We ran rVV10 on ordered TaSe$_{0.75}$S$_{1.25}$ [P3m1, no. 156] and found that its formation enthalpy is -1.0 eV/atom.
When Fr$_3$CsPt$_2$H$_4$ [Amm2, no. 38] is calculated with PBEsol+SOC (remark: doubtful: it includes the strain energy of another functional's geometry), the formation enthalpy is -0.2 eV/atom.